First-principles data

At the HSE level, trigonal Al4Ga2P5As [P3m1] shows a calculated bandgap energy of 2.06 eV.
According to B3LYP, tetragonal Pb2GeSSe2 [I4mm] has a calculated bandgap energy of 1.73 eV.
At the r²SCAN level, Sr2AgAl [P4/mmm] shows a calculated bandgap energy of 0.00 eV.
According to HSE, LiAgAl2Se4 [I-42m] has a calculated bandgap energy of 2.55 eV.
At the GGA-PBEsol level, rhombohedral ordered In0.5Al0.5P0.5As0.5 [R3m] shows a calculated bandgap energy of 1.15 eV.
According to QSGW, orthorhombic ordered Zr0.5Ti0.5GeO4 [Immm] has a calculated bandgap energy of 4.27 eV.
According to BEEF-vdW, Cd3Zn2Se2Te3 [R3m] has a calculated bandgap energy of 0.27 eV.
At the M06-SX level, cubic perovskite CsYbCl3 [Pm-3m] (remark: 4f levels left out) shows a calculated bandgap energy of 6.97 eV.
At the HSE level, rhombohedral Zn-Al compound ZnAl [R-3m] shows a calculated bandgap energy of 0.00 eV.
At the HSE level, rhombohedral Ga2In5P3As4 [R3m] shows a calculated bandgap energy of 0.46 eV.
At the r²SCAN level, Ti2RuCu [Fm-3m] shows a calculated bandgap energy of 0.00 eV.
At the HISS level, tetragonal ordered Mg0.5Cd0.5PbP2 [I-4] shows a calculated bandgap energy of 0.93 eV.